Computed values

RPBE//rev-vdW-DF2 run on the reaction Co(CH2CHCH2)(CO)2* → Co(CH2CHCH2)(CO)* + CO* on Al/Co-terminated CoAl(110) (remark: an earlier saddle may be higher) finished: activation energy from the adsorbed reactant = 0.24 eV
rev-vdW-DF2 run on splitting of an adsorbed C2H6 molecule into 2 CH3 adspecies on Cu(111) (remark: this method missed its lab check) finished: activation energy from the adsorbed reactant = 2.84 eV, E_TS relative to the gas-phase reactant = 2.64 eV
RPBE//rev-vdW-DF2 run on surface reaction Al(CH3)I_ads → AlI_ads + CH3_ads on Al3Ti(110), Al termination finished: activation energy from the adsorbed reactant = 0.47 eV
r²SCAN+rVV10//rev-vdW-DF2 run on the reaction CH3CHCH* → CH2CHCH* + H* on N/Ti-terminated TiN(100) (remark: the same calculation in rev-vdW-DF2 missed its lab check) finished: activation energy from the adsorbed reactant = 1.33 eV
rev-vdW-DF2 run on reaction Ru(CH2CHCHCH)(PhEt)* → Ru(PhEt)* + CH2CHCHCH* on Ru(10-11), PhEt: ethylbenzene (remark: this method missed its lab check; the saddle has no imaginary mode on a rigid slab; the barrier may be too low, as DFT didn't follow the whole path) finished: activation energy from the adsorbed reactant = 0.29 eV
rev-vdW-DF2 run on the reaction CNH* → NH* + C* on Si-terminated Mo3Si(110) (remark: this method missed its lab check) finished: activation energy from the adsorbed reactant = 1.12 eV
r²SCAN+rVV10//rev-vdW-DF2 run on CHCHCHCH(a) → CHCHCHC(a) + H(a) on the Si-terminated (111) face of TiSi2, Strukturbericht C54 (remark: the same calculation in rev-vdW-DF2 missed its lab check) finished: activation energy from the adsorbed reactant = 1.14 eV
RPBE//rev-vdW-DF2 run on CCCCC* → CCCC* + C* reaction on aluminum-terminated θ-CuAl2(001) (remark: the surface itself rearranges) finished: activation energy from the adsorbed reactant = 1.91 eV